tetradymite-type Bi2Te2Se, temperature: 300, bands: hse06, carriers: holes, doping: 19
functional: perturbation theory (r2SCAN)
electronic permittivity, as AMSET was given it: 19.0

ThSc4 (Cmmm), (130) surface
functional: r²SCAN
work function: 3.31 eV

barium aluminum borate difluoride (No. 190)
functional: an optimally tuned hybrid (PBE-based)
tuned share of exact exchange at short range: 36.5 %
spread of the Wannier function that it's tuned on: 1.09 Å²

SrZn2O3 (No. 71)
functional: HSE06 with spin-orbit coupling where it matters, over all directions
mean electron effective mass: 0.32 m_e